Computed values

MACE-MPA-0 (machine-learned potential) run on monoclinic Zr₅NO₂ [C2/c] finished: energy of formation = -1.81 eV per atom
r²SCAN run on tetragonal Ta₄Nb₅ [I4/mmm] finished: energy of formation = 0.00 eV per atom
BEEF-vdW run on Sc2C [R-3m] (remark: doubtful: it includes the strain energy of another functional's geometry) finished: energy of formation = -0.51 eV per atom
HSE06 run on monoclinic Hf₃Zr₃B₃N₂ [Cm] (remark: doubtful: it includes the strain energy of another functional's geometry) finished: energy of formation = -1.07 eV per atom
r²SCAN run on rhombohedral TaNb₂Ag₆ [R3̄m] finished: energy of formation = 0.29 eV per atom
r²SCAN run on cubic Ca₆Mg₂O [Fm3̄m] finished: energy of formation = -0.69 eV per atom
HSE06 run on monoclinic NiAg₂Ir₄ [Cm] finished: energy of formation = 0.48 eV per atom
r2SCAN+D4 run on In6GaAs2Sb5 [R3m] finished: energy of formation = -0.22 eV per atom
r2SCAN+rVV10 run on ReSeTe [F-43m] (remark: doubtful: it includes the strain energy of another functional's geometry) finished: energy of formation = -0.31 eV per atom
HSE06 run on tetragonal PtAgCu₂ [P4/mmm] (remark: doubtful: it includes the strain energy of another functional's geometry) finished: energy of formation = -0.09 eV per atom
PBEsol run on Nb3W2Mo4 [P-3m1] finished: energy of formation = -0.10 eV per atom
PBEsol run on triclinic K₄In₃GaS₈ [P1] finished: energy of formation = -0.96 eV per atom
optPBE-vdW run on orthorhombic HfTiPt₃ [Cmcm] (remark: doubtful: it includes the strain energy of another functional's geometry) finished: energy of formation = -1.02 eV per atom
HSE06 run on CaRh2Al2 [P4/mbm] (remark: doubtful: it includes the strain energy of another functional's geometry) finished: energy of formation = -0.95 eV per atom
optB86b-vdW run on cubic YRhPdZn [F4̄3m] (remark: doubtful: it includes the strain energy of another functional's geometry) finished: energy of formation = -0.68 eV per atom
PET-MAD-S 1.6 (machine-learned potential) run on tetragonal Zr₃Ag₅ [P4/mmm] (remark: doubtful: it relaxed to a cell whose proportions differ from the given one's by over 8%) finished: energy of formation = -0.01 eV per atom
SCAN run on orthorhombic RaAg₂SnS₄ [I222] (remark: doubtful: it includes the strain energy of another functional's geometry) finished: energy of formation = -0.89 eV per atom
PBEsol run on FePtCu [Imm2] finished: energy of formation = -0.12 eV per atom
SCAN+rVV10 run on triclinic BiTe₂Br₄ [P1̄], 2D slab, 1L (remark: doubtful: it includes the strain energy of another functional's geometry) finished: energy of formation = -0.52 eV per atom
r²SCAN run on monoclinic CrMnSe₄ [P2/m] (remark: doubtful: it includes the strain energy of another functional's geometry) finished: energy of formation = -0.68 eV per atom
r²SCAN run on hexagonal Ag₃Sn [P6₃/mmc] finished: energy of formation = 0.02 eV per atom [measured: Ag3Sn (ε, Pmmn): formation enthalpy = -16.7 kJ/mol (298 K, nominal composition Ag0.744Sn0.256, tin solution calorimetry)]
r²SCAN run on rhombohedral Sc₃Hf₅P₈ [R3̄m] finished: energy of formation = -1.53 eV per atom
r²SCAN run on Fr2CoF6 [Fm-3m] finished: energy of formation = -2.48 eV per atom
r2SCAN+D3(BJ) run on monoclinic Na₂GeSe₃ [P2₁/c] (remark: doubtful: it includes the strain energy of another functional's geometry) finished: energy of formation = -0.90 eV per atom
HSE06 run on rhombohedral TaWMo₄Al₂ [R3̄m] (remark: doubtful: it includes the strain energy of another functional's geometry) finished: energy of formation = 0.00 eV per atom
HSE06 run on monoclinic InGa₅Al₂As₈ [C2] finished: energy of formation = -0.48 eV per atom
HSE06 run on tetragonal Ag₂Cu₃ [P4/mmm] (remark: doubtful: it includes the strain energy of another functional's geometry) finished: energy of formation = 0.06 eV per atom
WC run on hexagonal BaSrAu₆Ga₄ [P6/mmm] (remark: doubtful: it includes the strain energy of another functional's geometry) finished: energy of formation = -0.49 eV per atom
optB86b-vdW run on Y2Pt6Si [R-3m] (remark: doubtful: it includes the strain energy of another functional's geometry) finished: energy of formation = -1.09 eV per atom
HSE06 run on monoclinic TlAsSe₃ [P2₁] (remark: doubtful: it includes the strain energy of another functional's geometry) finished: energy of formation = -0.18 eV per atom
PBEsol run on tetragonal Cs₂RbTcO₄ [I4̄2m] finished: energy of formation = -1.60 eV per atom
HSE06+D3(BJ) run on trigonal Pt₂PdSe₆ [P3̄1m] (remark: doubtful: it includes the strain energy of another functional's geometry) finished: energy of formation = -0.41 eV per atom